B$_3$N$_2$As (#155) by rev-vdW-DF2 → elastic stiffness c13 7.48 GPa, elastic stiffness c33 25.81 GPa, elastic stiffness c44 1.24 GPa, Poisson's ratio (Voigt–Reuss–Hill average) 0.237